| Compound | Symmetry | Case | Functional | Remark | Result |
|---|---|---|---|---|---|
| InTiO3 | R3c, #161 | - | revPBE | doubtful: it includes the strain energy of another functional's geometry | formation energy from the elements -1.9 eV/atom |
| ZnCdS2 | P3m1, #156 | - | PBE | - | bulk modulus B0 59 GPa |
| IrMn3 | P63/mmc, #194 | -0.75% axial strain in the [1-100] direction | PBE | - | average volume per atom 12 A^3/atom |
| Al2CaC2 | P2/m, #10 | - | PBEsol | - | mean density of states in a window of roughly ±0.2 eV centred on EF 0.264 states/eV per atom |
| Sn3S2Se4 | P-3m1, #164 | - | LDA | - | average electron effective mass 0.34 m_e |
| TiSi3O8 | P-4m2 | - | PBEsol+D3(BJ)-ATM | doubtful | average electron effective mass 3.33 m_e |
| MnSr2P2O9 | P21/m, #11 | - | PBE+U | - | net magnetization 0.2 μB per atom |
| TaMo3S8 | - | sheet, on the lattice of TaMo3Se8 | PBEsol+SOC | - | mean density of states in a window of roughly ±0.2 eV centred on EF 0.235 states/eV per atom |